DFT results

| compound | system | theory | remark | segregation energy relative to an interstitial site in bulk WSi₂ (negative = favourable) [eV] |
|---|---|---|---|---|
| interstitial B at the coincidence interface of tetragonal WSi2(110) with N-terminated TiN(111) | most stable interstitial site, one solute atom per 0.71 nm², matched at 4:9 surface cells, rotated by 0.2°, TiN strained by 1.2% and 0.4% | r²SCAN | not checked against measurements; an idealized interface, with no sites tried inside the TiN | -2.51 |